Calculated properties

Task: estimate the HSE06 result for a neutral Zn_Br center in a sheet of ZnBr₂ (zinc(II) bromide) (36-atom cell, Zn-rich) (remark: doubtful: it includes the strain energy of another functional's geometry).
Answer: formation energy 1.89 eV

Task: estimate the HISS result for the (001) face of tetragonal CdAs₂ (cadmium diarsenide) in P4₁2₁2, No. 92 (15.4 Å film).
Answer: computed Eg 2.01 eV
Experiment gives bulk CdAs2 (I4122) a band gap of 1.0 eV (298 K).

Q: What does r²SCAN give for an Al_Sn center in hexagonal SnMn₃Ge₂ in P6/mmm, No. 191 (1 in 6)?
A: The substitution energy E_sub is -0.07 eV.

Task: estimate the PBEsol result for orthorhombic Al₂AuPtCa in Fmm2, No. 42.
Answer: elastic-constant Debye temperature TD 221.1 K